First-principles data

crystal	space group	case	method	remark	result
Au3Y2Ca	P4/mmm, No. 123	-	r2SCAN+SOC	-	volume 23 Å³ per atom
Ga22Li2Ge3	P1, No. 1	close pair	LDA	doubtful	density of states within about 0.4 eV of the Fermi level 0.337 states/eV per atom